Calculated properties

Crystal, Case, Theory, Remark, Result
(101) surface of α-cristobalite SiO2 with 4.9 Q³ silanols/nm², "band of the C-C stretch of CH bonded to two C and Ru (mixed with the bend of CH bonded to two C and Ru; the higher in wavenumber of 2 such; one mode per cell) at the reacting site after the step O-H* + Ru(EtCp)(dmpd) → O-Ru(EtCp)* + Hdmpd (dmpd = 2,4-dimethylpentadienyl), A_cell = 1.6 nm²", r2SCAN+rVV10, the product may have lower forms, average bond length for the stretching mode 1.438 Å; bond-projected interatomic force constant in Cartesian coordinates 26.7 eV/Å²; share of the assigned vibration in the band 27 %
"Si(100)-(2×1):H,NH2 (one of each per dimer, NH2 at the same end of every dimer in a row)", "band of the Si-H stretch of SiH bonded to three Si (2 modes per cell) at the reacting site after the step N-H* + MoO2Cl2 → N-MoO2Cl* + HCl, A_cell = 1.2 nm²", PBEsol, the product may have lower forms, average bond length for the stretching mode 1.507 Å